DFT results

Bis(ethylcyclopentadienyl)ruthenium adsorbed on a full inhibitor layer of aniline (bound by aniline → aniline*; 3.3 per nm²), less one molecule per cell, on amorphous HfO2 surface with 6.7 F atoms per nm² (cell footprint 1.19 nm²) was studied in optB88-vdW//r²SCAN+rVV10 (remark: not checked against measurements; one patch of a glass that a learned potential made; the slab has a lower form), where its molecular ΔE_ads (negative for binding) equals -1.37 eV.
Within r²SCAN+rVV10, Hf(NO3)4 adsorbed on a full inhibitor layer of butanethiol (bound by BuSH → C4H9S* + ½ H2; 6.1 per nm²), less one molecule per cell, on bare W(110) (1.48 nm² cell) (remark: not checked against measurements; the adsorbed precursor is ionized, so this holds only at about one per cell; the reference layer relaxed to a lower form) is found to have a molecular ΔE_ads (negative for binding) of -1.11 eV.
MoO2Cl2 adsorbed on a full inhibitor layer of methanethiol (bound by MeSH → CH3S* + ½ H2; 6.2 per nm²), less one molecule per cell, on bare TiN(100) (1.78 nm² cell) was studied in optB88-vdW//r²SCAN+rVV10 (remark: not checked against measurements), where its molecular ΔE_ads (negative for binding) equals -1.77 eV.
Tris(dimethylamino)silane adsorbed on a full inhibitor layer of aniline (bound by aniline → C6H6N* + ½ H2; 5.4 per nm²) on clean (111) surface of copper (cell footprint 1.48 nm²) was studied in optB88-vdW//r²SCAN+rVV10 (remark: not checked against measurements), where its molecular ΔE_ads (negative for binding) equals -0.62 eV.
Within r²SCAN+rVV10, dimethylbis(methylcyclopentadienyl)hafnium adsorbed on a full inhibitor layer of (dimethylamino)trimethylsilane (bound by SiMe3(NMe2) → SiC5H14N* + ½ H2; 1.9 per nm²) on bare Ru(0001) (1.57 nm² cell) (remark: not checked against measurements) is found to have a molecular ΔE_ads (negative for binding) of -0.75 eV.
H2 adsorbed on methylated amorphous SiO2 (a model of SiOCH), with 2.8 Si-CH3 and 1.4 OH per nm², carrying the product of O-H* + Mo(cht)(CO)3 → O-Mo(CO)3(cht·H)* (cell footprint 1.45 nm²) was studied in ωB97M-V//r²SCAN+rVV10 (remark: not checked against measurements; one patch of a glass that a learned potential made; the precursor's own reaction is doubtful; the slab may have a lower form), where its molecular ΔE_ads (negative for binding) equals -0.08 eV.